Computed values

MgPb2Sn2Te5 (space group R-3m) by r2SCAN -> mean electron effective mass 0.15 electron masses